Computed values

Q: What does LAK on r2SCAN geometries give for an O atom (bonded to 1 In, 2 Ga and 1 Zn; 3.01 Å from the defect) at an O vacancy holding one H (charge +1; as H on metal; the missing O was bonded to 2 Ga and 2 Zn; nearest metals Zn at 1.8 Å, Ga at 1.9 Å, Ga at 2.4 Å, Zn at 2.4 Å and Ga at 3.5 Å) in amorphous 1:3:6 indium-gallium-zinc oxide (remark: such values missed their lab check; a learned potential made the glass)?
A: The ¹⁷O quadrupolar coupling constant C_Q is -1.59 MHz.

Task: estimate the LAK on r2SCAN geometries result for an O atom (bonded to 4 In; 2.96 Å from the defect) at interstitial H (charge +1; as a hydroxyl; nearest metals In at 2.6 Å, In at 2.7 Å, In at 2.7 Å, Zn at 2.8 Å and In at 2.9 Å) in amorphous oxide of In and Zn in the atomic ratio 2:1 (remark: such values missed their lab check; a learned potential made the glass; includes a lasting rearrangement of the glass).
Answer: ¹⁷O quadrupolar coupling constant C_Q 2.50 MHz

Q: What does PBEsol on r2SCAN geometries give for Cd migration by the interstitial mechanism in Ta4N3 (I4/mmm) (vacancy-ordered rock-salt structure) (remark: not checked against measurements)?
A: The activation energy for migration within the (001) plane is 4.13 eV, the E_m (3D), upper bound is 5.73 eV and the dissolution energy of Cd at the rate-limiting saddle point (reference: bulk cadmium) is 11.96 eV.

Q: What does HSE06 hybrid DFT give for near-interface H interstitial in Si3N4/Si(111) (distance 3.1 Å into a-Si3N4 from interface 2, bonding: 2 Si (charge +1), 1 Si (charge -1), E_F = VBM of Si, referenced to H2 molecules) (remark: one site in one model; the H stays a proton, with its electrons on the stack's own atoms; not converged with the cell's size; not checked against measurements)?
A: The defect formation energy in charge state 0 is -0.70 eV.

Task: estimate the PBE0-D3(BJ)//ωB97X-D3(BJ) result for the gas-phase dissociative electron attachment e⁻ + La(OH)(OiPr)2 → La(OiPr)2 + OH⁻ (remark: not checked against measurements).
Answer: E_th (thermochemical, 0 K) 3.35 eV

Task: estimate the r2SCAN+rVV10 result for an Al atom (in C2H5Al; bonded to C, and to 3 Pd of the surface) of reacted AlEt3 (split into C2H5Al (on Pd) and 2 × C2H5 (on Pd)) on uncovered (111) face of palladium (surface concentration Γ = 0.95 nm⁻²) (remark: other products may be lower).
Answer: d(Al–C) 1.96 angstrom, shortest adsorbate–surface Al–Pd distance 2.36 angstrom, largest Al(adsorbate)–Pd(surface) bond distance 2.41 angstrom and vertical distance above the highest heavy atom of the adsorbate-free surface 1.8 angstrom

Q: What does HSE06 hybrid DFT give for near-interface C interstitial in nitrided SiO2/4H-SiC on the polar faces (5.4 Å into the 4H-SiC from interface 2, the C face, (000-1), of 4H-SiC against nitrided SiO2, bonded to 1 C + 2 Si at charge +2, bonded to 4 Si at charge -2, Fermi level at the VBM of 4H-SiC, against graphite) (remark: one site in one model; not checked against measurements)?
A: The defect formation energy in charge state +2 is 4.18 eV, the defect formation energy in charge state +1 is 4.93 eV, the defect formation energy in charge state 0 is 6.42 eV and the defect formation energy in charge state -1 is 9.12 eV.

Q: What does HSE06 hybrid DFT give for a P substitutional on Si neighboring an Al substitutional on Si (PSi–AlSi) in sinoite (Si2N2O) (charge -1, spin 1/2, about C1 symmetry, nucleus: N with 1 P at 1.71 Å and 2 Si at 1.73 to 1.74 Å, 1.71 Å from the atom with the most spin) (remark: this charge is never the stable one)?
A: The ¹⁴N isotropic hyperfine coupling constant is 14.7 MHz, the axial part b of the ¹⁴N hyperfine interaction (A∥ = a_iso + 2b) is 1.41 MHz, the quadrupolar coupling constant C_Q for nitrogen-14 is -3.08 MHz, the asymmetry parameter of the electric-field-gradient (EFG) tensor is 0.57, the Voronoi atomic spin population ρ is 0.031 electrons and the N_s↑ − N_s↓ in the atom's PAW sphere is 0.005 electrons.

Q: What does r2SCAN meta-GGA give for an O atom (bonded to 1 In, 1 Ga and 1 Zn; 2.75 Å from the defect) at an O vacancy holding one H (charge +1; as H on metal; the missing O was bonded to 1 In and 2 Ga; nearest metals Ga at 1.8 Å, In at 2.3 Å, Zn at 2.8 Å, Zn at 2.8 Å and Zn at 3.1 Å) in amorphous 1:2:1 indium-gallium-zinc oxide (remark: such values missed their lab check; a learned potential made the glass)?
A: The ¹⁷O quadrupolar coupling constant C_Q is 5.25 MHz and the EFG tensor asymmetry is 0.49.

Task: estimate the PBEsol on r2SCAN geometries result for Zr diffusion via vacancies in Nb4N3 (#139) (replacing niobium, with a niobium-site vacancy as its partner) (remark: the same calculation in r2SCAN missed its lab check).
Answer: activation energy of diffusion at a fixed vacancy concentration 3.83 eV

Q: What does r2SCAN+rVV10 give for the Rh(111)/Pca2_1-Hf0.5Zr0.5O2(111)/Rh(111) junction in short circuit (6 cation planes thick, ordered alloy, fcc Rh strained to fit the film, abrupt single-domain model, polarization counted from cubic fluorite, with 1/2 O added for each outermost cation at its top interface, at the bottom electrode) (remark: this method missed its lab check; includes any change in the interface's bonding)?
A: The change in the interfacial barrier E_C − E_F on ferroelectric switching (P away from minus toward the electrode) is -0.02 eV and the effective interfacial screening length is -0.003 angstrom.

Task: estimate the transition-state theory on HSE06-D3(BJ)//r2SCAN+rVV10 result for the ligand transfer F* + ZrCl4 → Cl* + ZrFCl3, which hands Cl to a top Si atom (originally bonded to 3 O and 1 F) on α-cristobalite SiO2(101) with 4.9 F per nm² (1.63 nm² cell) (remark: r2SCAN+rVV10 missed its lab check on barriers; a higher saddle may lie on the way).
Answer: log10 of the rate in s⁻¹ at which a free site reacts over the barrier with the gas at 1 Torr, 150 °C -6.7, log10 of the rate in s⁻¹ at which a free site reacts over the barrier with the gas at 1 Torr, 250 °C -5.4, log10 of the rate in s⁻¹ at which a free site reacts over the barrier with the gas at 1 Torr, 350 °C -4.5, log10 k_ads→TS (s⁻¹) at 150 °C, adsorbed state as reactant -0.6, log10 k_ads→TS (s⁻¹) at 250 °C, adsorbed state as reactant 1.7 and log10 k_ads→TS (s⁻¹) at 350 °C, adsorbed state as reactant 3.3

Task: estimate the r2SCAN+rVV10 result for CH4 adsorbed on bare Ag(111) (coverage 0.87 per nm², intact).
Answer: E_def,surf 0.00 eV, E_def(adsorbate) 0.00 eV, E_int between the deformed adsorbate and surface -0.16 eV, non-local dispersion part of the adsorption energy -0.12 eV, ZPE change on adsorption 0.01 eV and highest harmonic wavenumber of the adsorbate 3135 1/cm

Q: What does r2SCAN meta-GGA give for a Zn atom (with a share of the trapped electrons; neighbours O at 1.95, 2.04 and 2.06 Å; nearest metal Zn at 2.46 Å; 1.81 Å from the defect) at an O vacancy (charge 0; the missing O was bonded to 4 Zn; nearest metals Zn at 1.7 Å, Zn at 1.7 Å, Zn at 1.8 Å, Zn at 2.4 Å and Zn at 3.2 Å) in amorphous oxide of In and Zn in the atomic ratio 1:5 (remark: such values missed their lab check; a learned potential made the glass)?
A: The C_Q(⁶⁷Zn) is 16.5 MHz and the EFG tensor asymmetry is 0.78.

Q: What does LC-ωPBE-D3(BJ)/SMD//B3LYP-D4 give for the wet-etch step in which aqueous F⁻ breaks the Si-H bond on silicon (modeled as the cluster Si(SiH3)3-H) (1 extra explicit H2O, 1 M etchant, associative mechanism) (remark: this method missed its lab check; with so few waters the separated reactants lie too high, so the etchant seems too reactive)?
A: The ΔG of the reactant complex vs. separated reactants (25 °C) is 24.8 kJ/mol, the ΔG‡(TS1) vs. separated reactants (Si–F formation, 25 °C) is 35.6 kJ/mol, the relative Gibbs energy of the intermediate adduct (25 °C, separated reactants taken as zero) is 27.0 kJ/mol, the free energy of the second transition state (Si–H bond breaking and hydrogen transfer) with respect to the isolated reactants at 25 °C is 83.6 kJ/mol and the Gibbs free energy of the product complex relative to the separated reactants at 25 °C is -20.8 kJ/mol.

Q: What does r2SCAN+rVV10//rev-vdW-DF2 give for the reaction N2H4* → 2 NH2* on Ir(211) precovered with 1.6 hfac per nm² (1.82 nm² cell, hfac: hexafluoroacetylacetonate) (remark: the same calculation in rev-vdW-DF2 missed its lab check on clean surfaces' barriers; the clean surface's cell may differ in width)?
A: The ΔΔE_TS (covered − clean, each vs. gas phase) is -0.60 eV.

Task: estimate the HISS result for an O vacancy near the interface of Hf0.5Zr0.5O2 on SiO2 on Si(001) (4.6 Å into the amorphous Hf0.5Zr0.5O2 from interface 2, the first interface of SiO2 with Hf0.5Zr0.5O2, at a site bonded to 2 Hf + 1 Zr, Fermi level at the VBM of Si, against O2 molecules) (remark: one site in one model; not converged with the cell's size; not checked against measurements).
Answer: defect formation energy in charge state +1 4.84 eV

Q: What does r2SCAN molecular dynamics give for the recoil ejection of AlF from the surface of clean Al(111) surface after addition of 1.2 F/nm² (2.57 eV center-of-mass recoil of AlF along the outward normal, with its Al atom 1.69 Å below the highest atom and 6 Al-Al bonds to the substrate, cell area 0.83 nm², T = 0 K, one trajectory)?
A: The rise in potential energy 16.17 fs into the simulation is 0.12 eV, the rise in potential energy 33.45 fs into the simulation is 0.53 eV, the rise in potential energy 52.62 fs into the simulation is 1.14 eV, the rise in potential energy 75.51 fs into the simulation is 1.74 eV, the rise in potential energy 108.2 fs into the simulation is 2.08 eV and the rise in potential energy 157.23 fs into the simulation is 2.25 eV.

Task: estimate the HSE06 hybrid DFT result for vacant O site near the boundary between non-crystalline La2O3 and non-crystalline SiO2 (a-La2O3 side, 4.1 Å from interface 1, site with 4 La nearest neighbors) (remark: one site in one model; the glass itself may hold the carrier; a lower electronic state wasn't relaxed; not converged with the cell's size; this method missed its lab check).
Answer: thermodynamic charge-state transition energy (+1/0) measured from the valence band top of amorphous La2O3 4.08 eV, (+1/0) charge transition level below the CBM of amorphous La2O3 0.64 eV, thermodynamic charge-state transition energy (+1/0) measured from the valence band top of amorphous SiO2 6.21 eV and (+1/0) charge transition level below the CBM of amorphous SiO2 1.27 eV

Task: estimate the DFT (PBEsol) result for the band of the bend of OH bonded to Ta (the 3rd highest in wavenumber of 3 such; one mode per cell) on amorphous Ta2O5 with 4.7 OH/nm² (in-plane cell area of 1.3 nm²) (remark: such values missed their lab check in r2SCAN+rVV10; one small patch, and a learned potential made the glass; less sure, as it couples to atoms that were held).
Answer: ω_harm 501 1/cm

Q: What does PBEsol on HSE06 geometries give for a W substitutional on Hf neighboring an Al substitutional on Zr (WHf–AlZr) in ordered Hf0.5Zr0.5O2 (#7) (polar orthorhombic phase, Hf and Zr in alternate (001) planes, charge +2, spin 1/2, about C1 symmetry, nucleus: Hf with 7 O at 2.00 to 2.31 Å, 2.28 Å from the atom with the most spin) (remark: the isotropic part lacks core polarization)?
A: The isotropic hyperfine coupling constant of ¹⁷⁷Hf is -9.28 MHz and the axial part (A∥ − A_iso)/2 of the ¹⁷⁷Hf hyperfine tensor is -0.28 MHz.

Q: What does ωB97X-D3(BJ) give for the gas-phase ligand-exchange reaction GeH2(CH3)2 + Al(CH3)3 → GeH(CH3)3 + AlH(CH3)2?
A: The new Ge–C bond length in the first product is 1.95 angstrom, the Ge–C Mayer bond order in the first product (new bond) is 1.05, the q_Hirshfeld(Ge) in product 1 is 0.36 e, the newly formed Al–H bond distance in product 2 is 1.59 angstrom, the second-product Mayer bond order for the newly created Al–H bond is 0.94 and the q_Hirshfeld(Al) in product 2 is 0.55 e.

Q: What does TASK give for a Ge vacancy near the interface of GeO2 on Ge(001) (2.1 Å into the Ge from interface 1, at a site bonded to 4 Ge) (remark: one site in one model; one charge is only metastable; the defect moves or rebonds away from this site; includes a wider rearrangement of the stack; its rebonding leaves an atom further out short of a bond; not converged with the cell's size; the same calculation in HSE06 missed its lab check)?
A: The thermodynamic transition level ε(-2/-4) relative to the Ge valence band maximum is 1.14 eV.

Task: estimate the rev-vdW-DF2 result for solid Tl(C12H28NP2S2) (C12H28NP2S2 has SMILES CC(C)P(=S)(N=P([S-])(C(C)C)C(C)C)C(C)C) (2 formula units per primitive cell of the P-1 molecular crystal) (remark: this method missed its lab check on differences between like compounds; this functional's sublimation energies depend on the pseudopotentials).
Answer: ΔE_sub (static, no vibrations) 149.9 kJ/mol, heat of sublimation at 298 K 146.5 kJ/mol, cohesive energy of the crystal relative to unrelaxed molecules 167.1 kJ/mol and ΔE_intra (crystal conformation → relaxed gas-phase conformation) -17.2 kJ/mol

Q: What does harmonic transition-state theory on RPBE//rev-vdW-DF2 give for Nb(CH₃)₃Cl₂* dissociation into Nb(CH₂)(CH₃)₂Cl₂* and H* on Si-terminated NbSi₂(10-12) with 7.8 preadsorbed Cl atoms per nm² (surface cell area 1.53 nm²) (remark: the surface itself rearranges; an adsorbed state may be short-lived; the layer has a lower arrangement that the search missed; the layer rearranges into a higher form than its reference, and a lower one may exist; may be too fast, as any rise to the separated fragments isn't counted; the reactant is unbound in this method, so this means little)?
A: The log10 k_fwd (s⁻¹) at 200 °C is -36.3, the log10 k_fwd (s⁻¹) at 300 °C is -28.7 and the log10 k_fwd (s⁻¹) at 400 °C is -23.3.

Task: estimate the HSE06 hybrid DFT result for a V_O–H pair near the SiO2/GaN heterointerface on the polar faces (Ga-face (0001) GaN/a-SiO2 interface 1, 1.2 Å into the SiO2) (remark: one site in one model).
Answer: total spin magnetization in charge state +1 0.00 Bohr magnetons, shortest bond distance from the H atom, to a neighbouring Ga, charge state +1 1.548 angstrom and intrinsic atomic orbital (IAO) partial charge of H in charge state +1 -0.11 e

Task: estimate the HSE06 hybrid DFT result for a native N interstitial neighboring a Sc substitutional on Al (N_i–Sc_Al) in wurtzite AlN (#186) (charge 0, spin 1/2, about Cs symmetry, nucleus: N with 1 N at 1.34 Å, 2 Al at 1.81 to 2.03 Å and 1 Sc at 2.08 Å, part of the defect and with the most spin, mean of 2 alike).
Answer: p contribution to the site's PAW-sphere spin magnetisation 0.276 electrons

Q: What does r2SCAN on HSE06 geometries give for a Ti substitutional on Hf neighboring an Al substitutional on Si (TiHf–AlSi) in HfSiO4 (#141) (charge +2, spin 3/2, about C1 symmetry, nucleus: Ti with 7 O at 1.93 to 2.30 Å, part of the defect, 4.64 Å from the atom with the most spin)?
A: The Voronoi atomic spin population ρ is -0.036 electrons.

Task: estimate the r2SCAN molecular dynamics result for the recoil ejection of AlF from the surface of F-modified α-Al2O3(0001) (O → 2 F, 10.2 nm⁻², from the bare surface) (outward-normal kick to the whole AlF group incl. shared ligands, 1 Al-O, 3 Al-F and 1 F-Al bonds to the surface, Al 2.74 Å below the highest atom, 1.37 nm² cell, 0 K) (remark: not checked against measurements; may be off, as the trajectory didn't conserve energy well; the threshold for a recoil of one of its atoms alone could be quite different).
Answer: ejection threshold energy, Al leaving as AlF3 18.3 eV

Task: estimate the HSE06 on r2SCAN geometries result for an Co atom dissolved interstitially in amorphous Sc2O3 (E_F at midgap) (remark: not checked against measurements; a learned potential made the glass).
Answer: charge state with the lowest formation energy 2 e

Q: What does HSE06 on r2SCAN geometries give for an O atom (bonded to 1 In, 1 Ga and 2 Zn; 2.96 Å from the defect) at an O vacancy (charge +2; the missing O was bonded to 1 In, 1 Ga and 2 Zn; nearest metals Zn at 1.9 Å, Ga at 2.0 Å, Zn at 2.4 Å, In at 2.5 Å and Ga at 3.2 Å) in amorphous InGaZnO4 (remark: such values missed their lab check; a learned potential made the glass)?
A: The ¹⁷O quadrupolar coupling constant C_Q is 2.82 MHz.

Q: What does RPBE give for a periodically ordered alloy containing 1 Si_Ge per 16 Ge lattice sites in Ge (#227) (neutral Ge15Si supercell, space group R3m)?
A: The mean lattice parameter ⟨a⟩ (host-cell basis) is 5.795 angstrom.